- Sc2CoSi2 (C2/m): r²SCAN bulk modulus 121 GPa